Computed values

* initially bare (100)-oriented MgO after a surface uptake of 8.5 × 10¹⁴ HCl/cm², 1.41 nm² surface cell: r2SCAN+rVV10 (remark: a rebuilt layer, which a real surface needn't reach; from a provisional projection) initial-state average ICOHP of the back bonds to Mg left unbroken, for surface O that gains 1 added H neighbors -1.46 eV, back-bond strength as mean ICOHP after modification, intact O–Mg bonds of surface O bonded to 1 added H -1.20 eV